Simulation summary

FrRbSe3S [Cm, no. 8] | HSE (remark: doubtful: it includes the strain energy of another functional's geometry) | E_mix (ref. FrRbSe4 and FrRbS4, both C2/m): 11.51 meV atom⁻¹